Within AM05, AuBr2K2Rb (Imm2) (remark: doubtful: it includes the strain energy of another functional's geometry) is found to have a mixing enthalpy with respect to Immm Rb3AuBr2 and Immm K3AuBr2 of 3.043 meV/atom.